With r2SCAN, we obtain for a neutral P vacancy (site 1 of 2) in Ga3P2As [P63mc] (36-atom cell, from the pure elements) a formation energy of 3.87 eV.
With PBEsol, we obtain for ScGe [Pnma] a formation energy of -0.90 eV/atom.
With PBEsol, we obtain for a neutral vacant B site in Ga3BN2P2 [P3m1] (32-atom supercell) a density of states within about 0.4 eV of the Fermi level of 0.127 states/eV per atom.
Calculations on a neutral vacant Pt site (site 3 of 3) in La2Pt4Ga3Si [C222] (30-atom supercell) with HSEsol yield a density of states within about 0.4 eV of the Fermi level of 0.432 states/eV per atom.
Calculations on an ultrathin sheet of CoO8Cl2 [R-3] (2 ML) with r2SCAN+rVV10 yield an ionization energy of 7.67 eV.
Calculations on the (110) surface of Sc3ZnAl2 [P4/mmm] (7.0 Å film) with vdW-DF3-opt2 yield a calculated band gap of 0.00 eV.
With HSE12s, we obtain for CuIrS2(11-20) [R-3m] (10.7 Å slab) (remark: doubtful: it includes the strain energy of another functional's geometry) a surface energy of 1.13 J/m2.
Calculations on BaSrPt [P3m1] with r2SCAN+D3(BJ) yield a formation energy of -0.64 eV/atom.
Calculations on N at the B position (site 2 of 5) in MgB7 [C2/m] (1 in every 56 substituted) with HSE06 yield a substitution energy of 0.41 eV.
With r2SCAN, we obtain for HgMoNi2 [P4/mmm] a lattice constant a of 2.747 Å, a lattice constant c of 7.457 Å, a density of 12.22 g/cm³, a mean distance to the nearest neighbour of 2.637 Å and a mean distance from Ni to its 12 nearest neighbours of 2.711 Å.
With HSE06, we obtain for SrPb2Te3(11-20) [P-3m1] (9.2 Å slab) a mean distance to the nearest neighbour of 3.076 Å, a distance between the film's outermost nuclei of 7.226 Å and a shortest distance between two atoms of 3.019 Å.
Calculations on Cu4Ge2Te3Se3 [P1] with r2SCAN+D3(BJ) (remark: doubtful: it includes the strain energy of another functional's geometry) yield a formation energy of -0.17 eV/atom.
Calculations on a neutral native Ba interstitial in BaCaAu2As2 [P-3m1] (24-atom supercell) with r2SCAN yield a largest shift of a host atom of 3.392 Å.
Calculations on Ba2SeH2(10-11) [P-3m1] (17.3 Å slab) with r2SCAN yield an ionization energy of 2.98 eV.
With r2SCAN+rVV10, we obtain for Ta at the Fe position (next to 4 Fe and 4 Ge) in D03 Fe3Ge (1 in every 24 substituted) a density of states within about 0.4 eV of the Fermi level of 0.687 states/eV per atom, a spin polarisation near the Fermi level of -46.38 %, a net spin moment of the cell of 54.27 μB and a largest spin moment on one atom of 2.816 μB.
With r2SCAN+D3(BJ), we obtain for I at the At position in BiSAt [P21/m] (1 in every 8 substituted) a lattice constant a of 7.058 Å, a lattice constant b of 4.193 Å, a lattice constant c of 7.390 Å, a mean distance from the doped site to its 3 nearest neighbours of 3.283 Å and a change in volume per atom of -0.514 %.
With r2SCAN, we obtain for ScIr2Ga4 [R-3m] a density of states within about 0.4 eV of the Fermi level of 0.409 states/eV per atom.
Calculations on the (001) surface of BeP2 [P21/c] (10.3 Å film) with r2SCAN yield a surface energy of 1.18 J/m2.
With r2SCAN, we obtain for Sc9ZrAl2 [P4/mmm] a density of states within about 0.4 eV of the Fermi level of 1.246 states/eV per atom.
Calculations on a neutral vacant Ni site (site 2 of 3) in Fe4PdNi5 [Pmmm] (40-atom supercell) with r2SCAN yield a density of states within about 0.4 eV of the Fermi level of 0.680 states/eV per atom, a spin polarisation near the Fermi level of -58.60 %, a net spin moment of the cell of 61.3 μB and a largest spin moment on one atom of 3.125 μB.
Calculations on Ca2CrNbO6 [P21/c] with PBEsol+DMFT (remark: not the ground state) yield a largest lasting moment of a d shell in the paramagnet of 2.897 μB and a largest instantaneous moment of a d shell of 3.047 μB.
With HSE06, we obtain for a neutral Mo-on-Pt antisite in Mo6PtAl [P-4m2] (32-atom cell, from the pure elements) (remark: doubtful: it includes the strain energy of another functional's geometry) a formation energy of 0.72 eV.
With PBEsol, we obtain for PtPdNi2 [R-3m] a volume of 12.9 Å³/atom.
With HSE06, we obtain for Pt substituting for Rh (site 2 of 2) in NbRh [Pmma] (1 in 12) (remark: doubtful: it includes the strain energy of another functional's geometry) a substitution energy of -0.56 eV.
With r2SCAN, we obtain for RuNiCu2 [R3m] a calculated band gap of 0.00 eV.
With r2SCAN, we obtain for the (001) surface of Fe2Ir [Cmcm] (10.1 Å film) (remark: not the ground state) a density of states within about 0.2 eV of the Fermi level of 1.107 states/eV per atom, a spin polarisation near the Fermi level of -19.05 % and a largest spin moment on one atom of 2.993 μB.
With LDA, we obtain for Zn at the Si position in CaNi3Si2 [P6/mmm] (1 in every 12 substituted) (remark: doubtful: it includes the strain energy of another functional's geometry) a substitution energy of 0.74 eV.
Calculations on Co at the Ru position (14-fold site) in NbRu2RhAl2 [P4mm] (1 in every 8 substituted) with HSEsol yield a density of states within about 0.4 eV of the Fermi level of 0.346 states/eV per atom.
Calculations on a neutral Ge-on-Zr antisite (site 1 of 2) in Zr2TiGeO8 [Cmm2] (24-atom cell, from the pure elements) with HSE06 yield a formation energy of 6.18 eV.
Calculations on VFeNiZn3 [I4/mmm] with LDA (remark: doubtful) yield a net magnetic moment of 0.43 μB/atom.
Calculations on CaAuBi(110) [F-43m] (19.4 Å slab) with r2SCAN+SOC yield a work function of 3.47 eV.
With HSE06, we obtain for Yb5Si3(10-11) [P63/mcm] (4.8 Å slab) (remark: doubtful: it includes the strain energy of another functional's geometry) a surface energy of 0.62 J/m2.